Computed values

## ordered Zr0.5Ti0.5O2(1 0 0) surface in P-42_1m, 4.7 Å film
HSE06 hybrid DFT results
ionization potential (IP): 8.8 eV

## CoAl(11-20) surface in P3m1, 8.0 Å film
EAM (force field) results
surface energy per unit area: 2.4 J m-2

## ordered In0.5Ga0.5S0.5Te0.5 in R3m
rVV10 results
E_f: -0.5 eV/atom

## ordered LaCsSe0.25S0.75Te in R3m
PET-OMAD-S (machine-learned potential) results
incompressibility: 30 GPa

## ZnGa2S4 in P-42m, Au_Zn, 1 in 4
WC results
remark: doubtful: the moment doesn't fit the electron count, so bands are partly filled on this k-mesh
net spin magnetisation per cell: 0.555 μ_B
maximum spin magnetic moment on a single atom: 0.113 μ_B

## stannite Cu2CdGeS4
r2SCAN meta-GGA results
cell parameter a: 5.498 Å
unit cell dimension c: 10.47 Å
mass density: 4.620 g/cm^3
average nearest-neighbour interatomic distance: 2.300 Å
separation of the closest pair of atoms: 2.250 Å
experimental value: Cu2CdGeS4 (wurtz-stannite, Pmn21): density 4.595 g/cm³ (300 K, X-ray)

## Rb2NaHgF6 in I4/m
r2SCAN meta-GGA results
calculated bandgap: 0.0 eV

## AsTe in Fm-3m
optB88-vdW results
N(E) within ~0.4 eV of EF: 0.561 states/eV per atom